hybrid DFT (HSE06) gives N on O's site in amorphous InGaZnO4 (at an O site originally bonded to Ga at 1.83 Å, Ga at 1.85 Å, Zn at 1.96 Å) (remark: a learned potential made the glass; not checked against measurements, and a related check on crystals missed; a single hole may be bound too weakly; one site in one model) a transition level below conduction band (+1/0) of 1.36 eV, a transition level below conduction band (0/-1) of 0.55 eV, a transition level above valence band (+1/0) of 1.21 eV and a transition level above valence band (0/-1) of 2.02 eV.